Calculated properties

HSE06 predicts that HgMgSe2 in Pmc21 (+1.2% biaxial strain in the (001) plane) has a longest Hg bond length in the first coordination shell of 2.685 Å and a (001) out-of-plane strain of -0.987 %. r2SCAN gives tetragonal Mo₄GaGe in P4/mmm, no. 123 a crystal density of 9.586 g cm⁻³, an average nearest-neighbour interatomic distance of 2.685 Å, a unit-cell parameter a of 3.231 Å, a length of lattice vector c of 8.730 Å and an avg. NN distance at the Mo site (14 neighbors) of 2.883 Å. PET-OMAD-S (machine-learned potential) predicts that orthorhombic Ca₂RhSi in Amm2, no. 38 has a formation energy from the elements of -0.58 eV atom⁻¹. r2SCAN gives tetragonal HfCuAl₂ in P4/mmm, no. 123 an atomic volume of 15.8 Å³ per atom.